{"formula": "MgMoO4", "sg": "C2/c", "xc": "r2SCAN+rVV10", "shortest distance from Mo to another atom [Å]": 1.738}